crystal & symmetry & case & method & result \\
\hline
ZnSnCl6 (zinc tin chloride) & P-3 & - & PBEsol & volume per atom 24.6 Å³ per atom \\
intermetallic MgTi4Ag2Zn & R-3m & - & PET-OMat-S (machine-learned potential) & enthalpy of formation 0.09 eV/atom \\
intermetallic Hf2TiRu & P4/mmm & +1.5% biaxial strain in the (001) plane & r2SCAN & electronic density of states near the Fermi level (within about 0.2 eV) 1.250 states/eV per atom; average Fermi velocity 2.956 10⁵ m/s; mean in-plane stress (negative in compression) 3.722 GPa \\
PtCuO2 (platinum copper oxide) & P2/m & - & HSE06 & theoretical band gap Eg 1.04 eV \\